Computed values

- CH<sub>3</sub>-terminated amorphous SiO<sub>2</sub> (4.1 Si-CH<sub>3</sub> nm⁻²), surface C atom (bonded to 3 H, and to C of the adsorbate; 1.6 Å below the adsorbate-free surface's top heavy atom) beside reacted MeCHO (turned into C3H7O (with CH3 from the slab, on Si)), surface concentration Γ = 0.69 nm⁻²: r²SCAN+rVV10 (remark: one small patch, and a learned potential made the glass; other products may be lower) internuclear distance of the carbon-hydrogen bond 1.09 Å, d(C–C) to the adsorbate 1.52 Å